Calculated properties

When trigonal Al1 Na1 S2 [#164] is calculated with DFT-PBEsol, the bulk modulus is 63 GPa.